Simulation summary

With PBE, we obtain for the (11-20) CoAg surface (space group R-3m) (8.1 Å thin film) a mean nearest-neighbour distance of 2.506 angstrom, a film thickness (nucleus to nucleus) of 7.123 angstrom and a shortest interatomic contact of 2.286 angstrom. With PBEsol, we obtain for the (110) surface of Hf3C2N (space group I4/mmm) (9.1 Å film) a mean nearest-neighbour distance of 2.214 angstrom, a film thickness (nucleus to nucleus) of 6.946 angstrom and a shortest interatomic contact of 2.123 angstrom. Calculations on the (10-10) MgSn2Br6 surface (space group P-31m) (6.2 Å thin film) with PBEsol yield a mean nearest-neighbour distance of 2.694 angstrom, a film thickness (nucleus to nucleus) of 4.010 angstrom and a shortest interatomic contact of 2.644 angstrom. Calculations on the (11-20) TlBiSeTe surface (space group R3m) (4.3 Å thin film) with LDA yield a mean nearest-neighbour distance of 2.790 angstrom, a film thickness (nucleus to nucleus) of 2.395 angstrom and a shortest interatomic contact of 2.647 angstrom. With PBE, we obtain for the (11-20) ordered In0.5Al0.5Sb surface (space group R3m) (6.8 Å thin film) a mean nearest-neighbour distance of 2.735 angstrom, a film thickness (nucleus to nucleus) of 5.252 angstrom and a shortest interatomic contact of 2.679 angstrom. Calculations on a sheet of 1T-HfSe2 (space group P-3m1) (2 layers) with PBE+D3(BJ) yield a mean nearest-neighbour distance of 2.673 angstrom, a thickness t measured between outermost atomic centres of 9.271 angstrom and an average spacing between neighboring layers of 6.103 angstrom. Calculations on the (010) GeSc2Se2Te2 surface (space group Imm2) (8.5 Å thin film) with PBEsol yield a mean nearest-neighbour distance of 2.658 angstrom, a film thickness (nucleus to nucleus) of 6.253 angstrom and a shortest interatomic contact of 2.580 angstrom. With PBE, we obtain for the (11-20) ZnSiSb2 surface (space group R3m) (4.3 Å thin film) a mean nearest-neighbour distance of 2.543 angstrom, a film thickness (nucleus to nucleus) of 3.181 angstrom and a shortest interatomic contact of 2.510 angstrom. Calculations on the (110) surface of rock-salt PbSe (space group Fm-3m) (8.6 Å film) with PBEsol yield a mean nearest-neighbour distance of 2.847 angstrom, a film thickness (nucleus to nucleus) of 6.309 angstrom and a shortest interatomic contact of 2.841 angstrom. Calculations on the (0001) surface of InAl3 (space group P63/mmc) (7.7 Å film) with PBE yield a mean nearest-neighbour distance of 2.905 angstrom, a film thickness (nucleus to nucleus) of 5.509 angstrom and a shortest interatomic contact of 2.864 angstrom. Calculations on the (100) ordered W0.2Mo0.8 surface (space group C2/m) (12.9 Å thin film) with PBE yield a mean nearest-neighbour distance of 2.637 angstrom, a film thickness (nucleus to nucleus) of 11.26 angstrom and a shortest interatomic contact of 2.558 angstrom. Calculations on the (010) surface of WIrO4 (space group Cmmm) (6.8 Å film) with PBE yield a mean nearest-neighbour distance of 1.981 angstrom, a film thickness (nucleus to nucleus) of 6.080 angstrom and a shortest interatomic contact of 1.958 angstrom. With PBE, we obtain for the (110) surface of TiNb2CN2 (space group I4mm) (6.6 Å film) a mean nearest-neighbour distance of 2.106 angstrom, a film thickness (nucleus to nucleus) of 4.709 angstrom and a shortest interatomic contact of 2.017 angstrom. Calculations on an atomically thin sheet of ordered Cd0.5Zn0.5Cl2 (space group C2/m) (2 ML) with PBE+D3(BJ) yield a mean nearest-neighbour distance of 2.513 angstrom, a thickness t measured between outermost atomic centres of 8.980 angstrom and an average spacing between neighboring layers of 5.919 angstrom. With PBEsol, we obtain for a (010)-oriented surface of Ta2O5 (tantalum pentoxide) (space group Pmmn) (19.5 Å thin film) a mean nearest-neighbour distance of 1.923 angstrom, a film thickness (nucleus to nucleus) of 17.49 angstrom and a shortest interatomic contact of 1.879 angstrom. With PBE, we obtain for the (100) orthorhombic perovskite strontium zirconate surface (space group Pnma) (11.8 Å thin film) a mean nearest-neighbour distance of 2.127 angstrom, a film thickness (nucleus to nucleus) of 10.70 angstrom and a shortest interatomic contact of 1.934 angstrom. With PBEsol, we obtain for the (11-20) surface of HfZrC2 (space group R-3m) (4.9 Å film) a mean nearest-neighbour distance of 2.258 angstrom, a film thickness (nucleus to nucleus) of 3.171 angstrom and a shortest interatomic contact of 2.232 angstrom. Calculations on the (100) LaCuCoGe2 surface (space group I-4m2) (8.3 Å thin film) with PBEsol yield a mean nearest-neighbour distance of 2.447 angstrom, a film thickness (nucleus to nucleus) of 6.510 angstrom and a shortest interatomic contact of 2.333 angstrom. With PBE, we obtain for the (100) surface of BaCuGaP2 (space group I-4m2) (7.9 Å film) a mean nearest-neighbour distance of 2.519 angstrom, a film thickness (nucleus to nucleus) of 8.841 angstrom and a shortest interatomic contact of 2.241 angstrom. Calculations on the (010) surface of In2GaAs2Sb (space group Imm2) (12.9 Å film) with r²SCAN yield a mean nearest-neighbour distance of 2.557 angstrom, a film thickness (nucleus to nucleus) of 11.09 angstrom and a shortest interatomic contact of 2.466 angstrom. Calculations on the (100) surface of WRuO4 (space group Cmmm) (10.2 Å film) with PBE yield a mean nearest-neighbour distance of 1.929 angstrom, a film thickness (nucleus to nucleus) of 9.800 angstrom and a shortest interatomic contact of 1.800 angstrom. With PBE, we obtain for the (11-20) h-magnesium oxide surface (5.3 Å thin film) a mean nearest-neighbour distance of 1.992 angstrom, a film thickness (nucleus to nucleus) of 3.517 angstrom and a shortest interatomic contact of 1.982 angstrom. With PBEsol, we obtain for the (11-20) surface of Ga4AlP2As3 (space group R3m) (5.9 Å film) a mean nearest-neighbour distance of 2.383 angstrom, a film thickness (nucleus to nucleus) of 4.518 angstrom and a shortest interatomic contact of 2.322 angstrom. With PBE, we obtain for the (010) surface of VGeO4 (space group Cmmm) (6.4 Å film) a mean nearest-neighbour distance of 1.833 angstrom, a film thickness (nucleus to nucleus) of 5.823 angstrom and a shortest interatomic contact of 1.785 angstrom. With r²SCAN, we obtain for the (001) Ga2Al2GeO8 surface (space group C2/m) (15.2 Å thin film) a mean nearest-neighbour distance of 1.818 angstrom, a film thickness (nucleus to nucleus) of 14.52 angstrom and a shortest interatomic contact of 1.731 angstrom. Calculations on a (110) thin film of RhAl (rhodium aluminide) (approximately 8 Å thick, with Ti on the outermost Al sites) with PBE yield a mean nearest-neighbour distance of 2.575 angstrom, a thickness t measured between outermost atomic centres of 6.628 angstrom and a substituent–host NN distance in the slab of 2.614 angstrom. Calculations on a (010)-oriented surface of Cu2GeSe3 (copper germanium selenide) (space group Cc) (11.8 Å thin film) with PBEsol yield a mean nearest-neighbour distance of 2.367 angstrom, a film thickness (nucleus to nucleus) of 10.29 angstrom and a shortest interatomic contact of 2.328 angstrom. With r²SCAN, we obtain for the (10-11) ThAg2 surface (space group P6/mmm) (10.3 Å thin film) a mean nearest-neighbour distance of 2.914 angstrom, a film thickness (nucleus to nucleus) of 8.402 angstrom and a shortest interatomic contact of 2.784 angstrom. Calculations on the (11-20) surface of CaMgGe2Si2 (space group R3m) (3.8 Å film) with PBEsol yield a mean nearest-neighbour distance of 2.526 angstrom, a film thickness (nucleus to nucleus) of 2.363 angstrom and a shortest interatomic contact of 2.293 angstrom. With rev-vdW-DF2, we obtain for a sheet of TiOBr (space group Pmmn) (1 layer) a mean nearest-neighbour distance of 2.215 angstrom, a thickness t measured between outermost atomic centres of 5.161 angstrom, an a-axis length of 3.370 angstrom and a length of lattice vector b of 4.048 angstrom. Calculations on the (001) C54-titanium disilicide surface (6.4 Å thin film) with PBEsol yield a mean nearest-neighbour distance of 2.530 angstrom, a film thickness (nucleus to nucleus) of 4.308 angstrom and a shortest interatomic contact of 2.512 angstrom. With PBEsol, we obtain for the (110) TiCrN2 surface (space group P4/mmm) (6.2 Å thin film) a mean nearest-neighbour distance of 2.041 angstrom, a film thickness (nucleus to nucleus) of 4.251 angstrom and a shortest interatomic contact of 1.969 angstrom.